DFT results

compound	space group	method	density of electronic states g(E) within roughly 0.4 eV on either side of the Fermi level [states/eV per atom]
In₅TaTi₆	Cmmm	BEEF-vdW	0.970